Relaxed structures from a DFT study of an ordered monolayer of the sulfonic acid C6H6O3S (R-SO3H → RSO3* + H*, R = phenyl, H* on a surface anion) on bare monoclinic HfO2(001)

They can include metastable forms, forms that only their symmetry keeps from distorting, and reference structures, such as a clean host or a free molecule. Many lattices were held, and may come from another functional. Learned potentials proposed many of the starting structures, and made any amorphous part.

A slab (12 C, 12 H, 16 Hf, 38 O and 2 S atoms), relaxed in rev-vdW-DF2 with the first 12 atoms held:
80
Lattice="-5.0895 5.1842 0 -5.0895 -5.1842 0 0 0 36" pbc="T T F"
O -6.136 -1.498 1
O -6.136 3.686 1
O -8.889 1.035 1.263
O -3.799 1.035 1.263
Hf -7.373 -0.235 1.895
Hf -2.283 -0.235 1.895
Hf -4.983 -2.785 2.099
Hf -4.983 2.399 2.099
O -8.629 -1.515 2.667
O -3.539 -1.515 2.667
O -6.546 1.299 2.998
O -1.456 1.299 2.998
O -6.241 -1.219 3.574
O -6.241 3.965 3.574
O -4.228 -3.571 4.009
O -4.228 1.614 4.009
Hf -7.702 -2.373 4.465
Hf -2.612 -2.373 4.465
Hf -5.431 0.219 4.83
Hf -0.342 0.219 4.83
O -8.917 -0.984 5.27
O -3.828 -0.984 5.27
O -7.001 1.305 5.746
O -1.911 1.305 5.746
O -6.567 -1.338 6.164
O -1.478 -1.338 6.164
O -4.674 -4.25 6.706
O -4.674 0.934 6.706
Hf -8.103 -0.231 7.106
Hf -3.014 -0.231 7.106
Hf -5.874 -2.818 7.472
Hf -5.874 2.367 7.472
O -4.197 -1.689 7.876
O -4.197 3.496 7.876
O -7.418 1.297 8.377
O -2.328 1.297 8.377
O -6.98 -1.234 8.825
O -1.891 -1.234 8.825
O -5.121 -3.552 9.35
O -5.121 1.632 9.35
Hf -3.454 -2.426 9.742
Hf -3.455 2.759 9.743
Hf -6.221 0.176 10.146
Hf -1.132 0.177 10.146
O -4.577 -0.936 10.481
O -4.577 4.249 10.481
H -8.736 0.26 10.817
H -3.646 0.26 10.816
O -8.036 1.005 10.855
O -2.947 1.005 10.854
O -7.108 -1.728 11.454
O -2.018 -1.728 11.455
O -5.775 -3.745 12.016
O -5.773 1.44 12.016
S -6.318 -2.472 12.561
S -6.317 2.713 12.561
H -8.221 0.47 13.007
H -3.138 0.472 13.006
O -5.334 -1.595 13.137
O -5.333 3.59 13.138
C -8.265 1.167 13.841
C -3.18 1.169 13.84
C -7.465 2.31 13.864
C -2.377 2.311 13.863
C -7.504 -1.986 14.945
C -2.415 -1.986 14.945
H -9.788 0.056 14.855
H -4.704 0.06 14.855
C -9.149 0.939 14.897
C -4.063 0.942 14.896
H -6.854 -1.111 14.953
H -1.767 -1.109 14.953
C -4.121 -3.358 15.972
C -3.289 -2.236 16.001
C -4.122 1.828 15.972
C -3.288 2.948 16.002
H -4.823 -3.54 16.79
H -8.412 -1.541 16.844
H -3.327 -1.541 16.843
H -4.823 1.647 16.791

A slab (12 C, 12 H, 16 Hf, 38 O and 2 S atoms), relaxed in rev-vdW-DF2 with the first 12 atoms held:
80
Lattice="10.179 0 0 0 5.1842 0 0 0 36" pbc="T T F"
O 4.043 3.686 1
O 9.132 3.686 1
O 1.29 1.035 1.263
O 6.38 1.035 1.263
Hf 2.806 4.949 1.895
Hf 7.896 4.949 1.895
Hf 0.106 2.399 2.099
Hf 5.196 2.399 2.099
O 1.55 3.67 2.667
O 6.64 3.67 2.667
O 3.633 1.3 2.998
O 8.723 1.3 2.998
O 3.937 3.967 3.575
O 9.027 3.967 3.575
O 0.861 1.615 4.009
O 5.95 1.615 4.01
Hf 2.476 2.814 4.465
Hf 7.565 2.814 4.465
Hf 4.747 0.221 4.83
Hf 9.836 0.221 4.83
O 1.259 4.201 5.271
O 6.349 4.202 5.271
O 3.177 1.307 5.745
O 8.267 1.307 5.745
O 3.609 3.848 6.164
O 8.698 3.848 6.164
O 0.415 0.938 6.705
O 5.505 0.938 6.705
Hf 2.075 4.957 7.107
Hf 7.164 4.958 7.106
Hf 4.304 2.37 7.472
Hf 9.393 2.37 7.472
O 0.888 3.502 7.878
O 5.979 3.502 7.877
O 2.76 1.303 8.376
O 7.848 1.304 8.376
O 3.196 3.957 8.823
O 8.287 3.957 8.824
O 5.058 1.637 9.349
O 10.147 1.636 9.348
Hf 1.633 2.765 9.742
Hf 6.723 2.765 9.742
Hf 3.957 0.181 10.145
Hf 9.046 0.181 10.145
O 0.511 4.255 10.483
O 5.601 4.256 10.482
H 1.443 0.267 10.818
H 6.533 0.267 10.817
O 2.143 1.012 10.854
O 7.233 1.012 10.854
O 3.072 3.464 11.45
O 8.16 3.465 11.452
O 4.406 1.449 12.015
O 9.498 1.451 12.014
S 3.861 2.721 12.558
S 8.951 2.722 12.559
H 1.958 0.477 13.003
H 7.055 0.473 13.003
O 4.844 3.598 13.136
O 9.933 3.6 13.137
C 1.911 1.176 13.835
C 7.005 1.171 13.836
C 2.71 2.32 13.858
C 7.801 2.318 13.86
H 0.387 0.065 14.848
H 5.483 0.057 14.846
C 1.025 0.949 14.889
C 6.119 0.942 14.888
C 2.667 3.21 14.937
C 7.756 3.207 14.94
H 3.314 4.087 14.945
H 8.401 4.085 14.949
C 0.96 1.837 15.963
C 6.051 1.83 15.962
C 1.79 2.96 15.991
C 6.879 2.954 15.993
H 5.347 1.647 16.778
H 0.257 1.656 16.78
H 1.75 3.657 16.832
H 6.837 3.651 16.833

A slab (12 C, 12 H, 16 Hf, 38 O and 2 S atoms), relaxed in rev-vdW-DF2 with the first 12 atoms held:
80
Lattice="5.0895 0 0 0 10.3684 0 0 0 36" pbc="T T F"
O 4.043 3.686 1
O 4.043 8.87 1
O 1.29 1.035 1.263
O 1.29 6.219 1.263
Hf 2.806 4.949 1.895
Hf 2.806 10.133 1.895
Hf 0.106 2.399 2.099
Hf 0.106 7.583 2.099
O 1.55 3.67 2.667
O 1.55 8.854 2.667
O 3.633 1.3 2.998
O 3.633 6.484 2.998
O 3.939 3.967 3.573
O 3.939 9.151 3.573
O 0.861 1.614 4.012
O 0.861 6.798 4.013
Hf 2.482 2.807 4.462
Hf 2.482 7.991 4.462
Hf 4.748 0.217 4.832
Hf 4.748 5.401 4.833
O 1.263 4.196 5.269
O 1.263 9.38 5.269
O 3.18 1.303 5.743
O 3.18 6.487 5.743
O 3.615 3.843 6.157
O 3.615 9.028 6.157
O 0.415 0.925 6.717
O 0.414 6.109 6.717
Hf 2.076 4.939 7.101
Hf 2.076 10.123 7.101
Hf 4.32 2.378 7.472
Hf 4.32 7.562 7.472
O 0.9 3.488 7.874
O 0.9 8.672 7.875
O 2.759 1.3 8.369
O 2.759 6.484 8.369
O 3.202 3.955 8.817
O 3.202 9.139 8.817
O 5.025 1.681 9.374
O 5.025 6.865 9.374
Hf 1.669 2.69 9.744
Hf 1.669 7.874 9.745
Hf 3.849 0.238 10.14
Hf 3.85 5.421 10.141
O 0.554 4.308 10.512
O 0.553 9.492 10.511
O 2.178 1.059 10.823
H 1.196 5.053 10.817
O 2.178 6.243 10.823
H 1.194 10.236 10.818
O 3.097 3.536 11.439
O 3.095 8.72 11.439
O 4.432 1.519 12.029
O 4.431 6.704 12.03
S 3.882 2.791 12.559
S 3.88 7.976 12.56
H 1.955 0.578 12.969
H 1.954 5.763 12.969
O 4.856 3.679 13.136
O 4.854 8.865 13.137
C 1.915 1.261 13.815
C 1.913 6.445 13.815
C 2.72 2.4 13.851
C 2.718 7.585 13.851
H 0.387 0.148 14.82
H 0.385 5.331 14.819
C 1.03 1.027 14.869
C 2.681 3.283 14.936
H 3.332 4.157 14.95
C 1.028 6.212 14.868
C 2.677 8.468 14.937
H 3.328 9.343 14.951
C 0.971 1.906 15.951
C 1.805 3.027 15.989
C 0.968 7.09 15.95
C 1.8 8.212 15.988
H 0.269 1.719 16.768
H 1.767 3.717 16.835
H 0.264 6.904 16.766
H 1.761 8.902 16.834

A slab (12 C, 12 H, 16 Hf, 38 O and 2 S atoms), relaxed in rev-vdW-DF2 with the first 12 atoms held:
80
Lattice="10.179 0 0 0 5.1842 0 0 0 36" pbc="T T F"
O 4.043 3.686 1
O 9.132 3.686 1
O 1.29 1.035 1.263
O 6.38 1.035 1.263
Hf 2.806 4.949 1.895
Hf 7.896 4.949 1.895
Hf 0.106 2.399 2.099
Hf 5.196 2.399 2.099
O 1.55 3.67 2.667
O 6.64 3.67 2.667
O 3.633 1.3 2.998
O 8.723 1.3 2.998
O 3.935 3.97 3.58
O 9.029 3.967 3.57
O 0.866 1.608 4
O 5.944 1.622 4.023
Hf 2.478 2.807 4.465
Hf 7.569 2.813 4.462
Hf 4.746 0.22 4.838
Hf 9.834 0.226 4.826
O 1.254 4.191 5.273
O 6.358 4.212 5.262
O 3.181 1.304 5.746
O 8.265 1.308 5.744
O 3.609 3.836 6.173
O 8.705 3.853 6.152
O 5.484 0.899 6.748
O 0.439 0.976 6.679
Hf 7.163 4.934 7.102
Hf 2.07 4.952 7.094
Hf 4.318 2.378 7.494
Hf 9.411 2.387 7.464
O 6.022 3.438 7.837
O 0.841 3.578 7.906
O 2.743 1.293 8.373
O 7.87 1.287 8.369
O 3.196 3.94 8.833
O 8.304 3.945 8.824
O 10.159 1.646 9.334
O 5.024 1.711 9.43
Hf 1.668 2.725 9.737
Hf 6.767 2.683 9.737
Hf 3.806 0.27 10.145
Hf 8.952 0.251 10.117
O 5.671 4.298 10.419
O 0.546 4.287 10.601
O 7.302 1.06 10.83
H 6.275 5.029 10.785
O 2.365 1.356 10.917
O 8.198 3.519 11.484
O 3.07 3.89 11.603
H 0.762 4.396 11.558
O 9.545 1.484 12.02
O 4.475 0.45 12.343
S 9.004 2.758 12.555
S 3.881 4.349 12.814
H 7.064 0.596 13.031
H 1.965 1.308 13.113
O 10.03 3.624 13.107
O 4.8 3.364 13.318
C 7.092 1.254 13.897
C 7.91 2.384 13.903
C 1.912 0.673 14.002
C 2.738 4.735 14.111
H 5.644 0.126 15.013
C 1.021 0.944 15.041
C 6.289 1.007 15.011
H 0.373 1.82 14.974
C 7.953 3.257 14.998
H 8.617 4.122 14.98
C 2.705 3.896 15.229
H 3.372 3.034 15.276
C 6.316 1.867 16.109
C 7.148 2.989 16.103
C 0.966 0.111 16.161
C 1.808 4.184 16.258
H 0.262 0.333 16.968
H 5.682 1.662 16.976
H 7.17 3.667 16.96
H 1.764 3.531 17.133

A slab (12 C, 12 H, 24 Hf, 54 O and 2 S atoms), relaxed in rev-vdW-DF2 with the first 18 atoms held:
104
Lattice="-10.179 5.1842 0 -5.0895 -5.1842 0 0 0 36" pbc="T T F"
O -11.226 -1.498 1
O -6.136 -1.498 1
O -11.226 3.686 1
O -13.978 1.035 1.263
O -8.889 1.035 1.263
O -3.799 1.035 1.263
Hf -12.462 -0.235 1.895
Hf -7.373 -0.235 1.895
Hf -2.283 -0.235 1.895
Hf -4.983 -2.785 2.099
Hf -10.072 2.399 2.099
Hf -4.983 2.399 2.099
O -8.629 -1.515 2.667
O -3.539 -1.515 2.667
O -8.629 3.67 2.667
O -6.546 -3.885 2.998
O -11.635 1.299 2.998
O -6.546 1.299 2.998
O -11.345 -1.22 3.604
O -6.249 -1.217 3.56
O -11.33 3.956 3.577
O -4.202 -3.602 3.981
O -9.298 1.574 3.989
O -4.209 1.592 3.969
Hf -7.704 -2.38 4.453
Hf -2.613 -2.378 4.467
Hf -7.71 2.795 4.485
Hf -5.408 -4.973 4.82
Hf -10.521 0.222 4.846
Hf -5.444 0.239 4.807
O -3.856 -0.998 5.273
O -8.953 4.126 5.34
O -8.982 -1.068 5.351
O -6.969 -3.887 5.714
O -12.072 1.3 5.744
O -7.004 1.291 5.737
O -6.581 -1.333 6.106
O -11.674 -1.333 6.234
O -1.499 -1.346 6.167
O -4.605 -4.185 6.634
O -4.617 1.059 6.617
O -9.699 1.019 6.677
Hf -8.103 -0.249 7.103
Hf -3.025 -0.203 7.065
Hf -13.215 -0.239 7.15
Hf -5.845 -2.792 7.426
Hf -10.957 2.369 7.485
Hf -5.811 2.4 7.538
O -4.266 -1.547 7.907
O -9.37 -1.506 8.141
O -9.478 3.719 8.062
O -7.424 -3.854 8.305
O -12.483 1.294 8.36
O -7.389 1.277 8.365
O -6.915 -1.311 8.675
O -1.913 -1.254 8.81
O -12.114 -1.228 8.938
O -5.041 -3.591 9.253
O -4.957 1.512 9.252
O -10.146 1.527 9.362
Hf -8.371 -2.614 9.696
Hf -3.589 -2.224 9.807
Hf -8.48 2.661 9.806
Hf -0.734 -0.094 9.999
Hf -6.308 0.167 10.05
Hf -11.632 0.452 10.184
O -4.762 -0.94 10.706
O -9.401 4.137 10.762
O -7.192 -3.978 10.927
O -13.126 1.402 10.881
O -7.811 -1.051 10.966
O -7.363 1.581 10.991
O -1.905 -1.391 11.477
O -11.197 -1.031 11.648
O -9.596 -2.876 11.669
H -2.499 0.98 11.79
H -8.169 -0.827 11.857
O -10.76 1.746 11.999
S -10.287 -1.86 12.51
S -11.469 2.913 12.584
H -4.025 -1.285 12.912
H -8.066 3.442 13.176
O -9.357 -1.03 13.262
C -3.885 -2.177 13.525
C -12.86 2.305 13.504
O -10.662 3.711 13.475
C -6.203 2.424 13.64
C -7.563 2.69 13.787
H -11.725 0.599 14.204
C -12.677 1.135 14.247
C -4.945 -2.685 14.281
H -5.905 -2.162 14.271
H -4.484 1.253 14.257
C -5.551 1.441 14.394
C -8.285 1.943 14.72
H -9.352 2.137 14.831
C -4.784 -3.859 15.019
C -13.738 0.653 15.01
C -6.29 0.702 15.314
C -7.656 0.952 15.474
H -5.62 -4.267 15.59
H -13.618 -0.273 15.576
H -5.796 -0.073 15.904
H -8.237 0.361 16.184

A slab (12 C, 12 H, 24 Hf, 54 O and 2 S atoms), relaxed in rev-vdW-DF2 with the first 18 atoms held:
104
Lattice="-10.179 5.1842 0 -5.0895 -5.1842 0 0 0 36" pbc="T T F"
O -11.226 -1.498 1
O -6.136 -1.498 1
O -11.226 3.686 1
O -13.978 1.035 1.263
O -8.889 1.035 1.263
O -3.799 1.035 1.263
Hf -12.462 -0.235 1.895
Hf -7.373 -0.235 1.895
Hf -2.283 -0.235 1.895
Hf -4.983 -2.785 2.099
Hf -10.072 2.399 2.099
Hf -4.983 2.399 2.099
O -8.629 -1.515 2.667
O -3.539 -1.515 2.667
O -8.629 3.67 2.667
O -6.546 -3.885 2.998
O -11.635 1.299 2.998
O -6.546 1.299 2.998
O -11.334 -1.222 3.587
O -6.248 -1.215 3.565
O -11.336 3.965 3.579
O -4.221 -3.579 3.997
O -9.303 1.581 4.002
O -4.209 1.591 3.973
Hf -7.699 -2.383 4.459
Hf -2.616 -2.374 4.465
Hf -7.697 2.79 4.468
Hf -5.425 -4.96 4.821
Hf -10.521 0.214 4.844
Hf -5.436 0.233 4.818
O -8.965 -1.059 5.335
O -3.848 -0.998 5.29
O -8.937 4.165 5.273
O -6.988 -3.887 5.738
O -12.084 1.297 5.734
O -7.004 1.284 5.742
O -6.564 -1.344 6.123
O -1.497 -1.354 6.171
O -11.668 -1.349 6.189
O -4.606 1.058 6.628
O -4.644 -4.22 6.67
O -9.744 0.966 6.707
Hf -13.23 -0.276 7.094
Hf -8.101 -0.254 7.102
Hf -3.008 -0.186 7.08
Hf -5.816 -2.77 7.483
Hf -10.996 2.352 7.473
Hf -5.822 2.396 7.533
O -4.242 -1.52 7.941
O -9.396 3.547 7.912
O -9.377 -1.506 8.11
O -12.536 1.261 8.331
O -7.37 -3.886 8.397
O -7.406 1.268 8.367
O -6.925 -1.301 8.691
O -1.871 -1.257 8.829
O -12.122 -1.267 8.867
O -4.986 -3.53 9.315
O -4.962 1.536 9.25
O -10.211 1.531 9.475
Hf -8.401 -2.544 9.729
Hf -8.544 2.697 9.757
Hf -3.582 -2.143 9.89
Hf -0.869 0.055 10.041
Hf -6.346 0.236 10.058
Hf -11.733 0.41 10.071
O -9.417 4.276 10.61
O -4.831 -0.891 10.725
O -7.941 -0.885 10.908
O -7.146 -3.686 10.993
O -12.927 1.576 10.98
O -7.375 1.708 10.972
O -2.061 -1.103 11.47
O -9.689 -2.724 11.634
O -11.135 -0.754 11.712
H -8.255 -0.675 11.82
H -7.446 -3.878 11.928
S -10.286 -1.7 12.531
S -2.089 -0.968 13.023
H -8.064 3.756 13.111
H -4.946 -0.848 13.232
O -9.29 -0.958 13.29
O -2.609 0.369 13.332
O -10.961 3.88 13.534
C -6.271 2.645 13.637
C -3.259 -2.125 13.657
C -4.612 -1.776 13.694
C -7.622 2.978 13.736
H -11.906 1.627 14.179
C -12.968 1.873 14.228
C -5.511 -2.635 14.323
H -6.574 -2.381 14.348
H -4.627 1.39 14.298
C -5.687 1.634 14.408
C -8.41 2.267 14.643
H -9.47 2.512 14.718
C -5.053 -3.811 14.919
C -13.877 1.034 14.868
H -13.529 0.106 15.325
C -6.495 0.931 15.3
H -5.759 -4.48 15.411
C -7.851 1.246 15.414
H -6.061 0.128 15.899
H -8.483 0.68 16.102

A slab (12 C, 12 H, 24 Hf, 54 O and 2 S atoms), relaxed in rev-vdW-DF2 with the first 18 atoms held:
104
Lattice="-10.179 5.1842 0 -5.0895 -5.1842 0 0 0 36" pbc="T T F"
O -11.226 -1.498 1
O -6.136 -1.498 1
O -11.226 3.686 1
O -13.978 1.035 1.263
O -8.889 1.035 1.263
O -3.799 1.035 1.263
Hf -12.462 -0.235 1.895
Hf -7.373 -0.235 1.895
Hf -2.283 -0.235 1.895
Hf -4.983 -2.785 2.099
Hf -10.072 2.399 2.099
Hf -4.983 2.399 2.099
O -8.629 -1.515 2.667
O -3.539 -1.515 2.667
O -8.629 3.67 2.667
O -6.546 -3.885 2.998
O -11.635 1.299 2.998
O -6.546 1.299 2.998
O -11.339 -1.226 3.584
O -6.243 -1.218 3.576
O -11.337 3.968 3.585
O -4.226 -3.572 4.002
O -9.305 1.601 3.987
O -4.214 1.595 3.993
Hf -7.7 -2.381 4.461
Hf -2.626 -2.362 4.472
Hf -7.712 2.814 4.475
Hf -5.43 -4.957 4.835
Hf -10.526 0.229 4.814
Hf -5.43 0.225 4.827
O -8.947 -1.022 5.28
O -3.846 -0.995 5.3
O -8.926 4.2 5.284
O -12.079 1.32 5.735
O -6.993 1.307 5.743
O -6.994 -3.874 5.753
O -11.673 -1.328 6.203
O -6.574 -1.339 6.162
O -1.49 -1.314 6.183
O -9.725 0.987 6.629
O -4.647 -4.208 6.69
O -4.648 0.979 6.683
Hf -13.202 -0.215 7.132
Hf -8.126 -0.246 7.082
Hf -3.02 -0.217 7.135
Hf -10.94 2.377 7.439
Hf -5.876 -2.814 7.487
Hf -5.878 2.36 7.488
O -4.21 -1.655 7.938
O -9.376 -1.6 7.948
O -9.313 3.553 7.896
O -7.397 -3.89 8.391
O -12.442 1.301 8.379
O -7.407 1.25 8.369
O -7.034 -1.265 8.774
O -12.085 -1.268 8.924
O -1.876 -1.237 8.885
O -10.041 1.514 9.202
O -5.065 -3.601 9.35
O -5.057 1.549 9.312
Hf -8.6 -2.414 9.772
Hf -3.475 -2.39 9.802
Hf -8.525 2.721 9.769
Hf -11.194 0.215 10.091
Hf -6.304 0.179 10.06
Hf -1.087 0.16 10.189
O -4.593 -0.917 10.542
O -9.617 4.227 10.593
O -9.834 -1.103 10.651
H -13.709 0.251 10.912
H -3.607 0.281 10.906
O -12.987 0.968 10.889
O -2.897 1.016 10.91
O -7.455 1.518 10.968
O -7.163 -1.629 11.333
O -2.014 -1.726 11.507
O -10.574 1.593 11.804
O -5.671 -3.506 12.002
S -6.438 -2.334 12.501
S -11.353 2.65 12.519
H -9.031 -1.253 13.095
O -5.679 -1.359 13.239
H -11.525 -0.142 13.3
O -10.557 3.541 13.322
C -7.731 -2.924 13.553
C -12.465 1.788 13.594
C -8.88 -2.144 13.709
C -12.294 0.421 13.832
H -3.398 -1.599 14.027
H -1.515 0.509 14.148
C -3.254 -2.652 14.26
C -2.415 1.108 14.308
C -9.835 -2.551 14.64
C -13.131 -0.209 14.749
H -10.747 -1.966 14.767
H -7.956 3.899 14.911
C -4.075 -3.294 15.188
C -3.371 0.737 15.254
C -14.105 0.525 15.431
C -4.535 1.491 15.415
H -4.856 -2.723 15.695
H -3.208 -0.155 15.863
H -14.766 0.02 16.139
H -5.287 1.181 16.144
